DFT results

According to r2SCAN+SOC, MgSc2Ag (space group Fm-3m) (on the lattice of MgY2Ag) has a density of states within about 0.2 eV of the Fermi level of 1.025 states/eV per atom and a mean Fermi velocity of 3.497 10⁵ m/s.
At the GGA-PBEsol level, tetragonal BaMgAg (space group P4/nmm) (remark: doubtful: the average over energy may be far from the value at the Fermi level itself, and can even change the other way) shows a density of states within about 0.2 eV of the Fermi level of 0.825 states/eV per atom.